Calculated properties

Within r2SCAN, orthorhombic Ti₃V₃Pt₂ [Pmm2, #25] is found to have a volume of 14.7 Å³ per atom.

hexagonal ZrCoGa [P6̄2m, #189] was studied in r2SCAN, where its volume equals 15.9 Å³ per atom.

Within r2SCAN, rhombohedral DyZnPO [R3̄m, #166] is found to have a volume of 16.3 Å³ per atom.

CsInGe [P4/nmm] was studied in r2SCAN, where its volume equals 33.6 Å³ per atom.